Simulation summary

crystal	system	theory	remark	result
amorphous In-Ga-Zn-O (In:Ga:Zn = 4:2:3)	O atom (bonded to 1 In and 2 Ga; to 2 In and 1 Ga without the defect; 3.26 Å from the defect) at an O vacancy holding one H (charge +1; as H on metal; the missing O was bonded to 2 In and 1 Ga; nearest metals Ga at 1.6 Å, In at 2.1 Å, In at 2.9 Å, In at 3.1 Å and Ga at 3.2 Å)	HSE06 on r2SCAN geometries	such values missed their lab check; a learned potential made the glass	¹⁷O QCC (C_Q) 4.91 MHz
gas-phase reaction cyclo[CHCHCHCHCHCHCHCH] → cyclo[CCHCHCCHCHCHCH] + H2	-	ωB97M-V//PBE0-D3(BJ)	this method missed its lab check on main-group barriers	activation enthalpy ΔH‡ at 298 K, one step 469.9 kJ mol⁻¹
free pair of neutral iron and indium atoms	lowest-energy state found, ratio of the interatomic potential to the unscreened nuclear repulsion	scalar-relativistic r2SCAN	not checked against measurements	screening function at an interatomic distance of 1.3 Å 0.00298; screening function at an interatomic distance of 1.4 Å 0.00206; screening function at an interatomic distance of 1.5 Å 0.00140; screening function at an interatomic distance of 1.6 Å 0.000927; screening function at an interatomic distance of 1.8 Å 0.000361; screening function at an interatomic distance of 2 Å 5.02e-05
an isolated pair of neutral Cu and Cs atoms	lowest electronic state found, relative to the separate atoms	scalar-relativistic ωB97M-V	not checked against measurements	interatomic potential energy U(r) at r = 2.4 Å -0.855 eV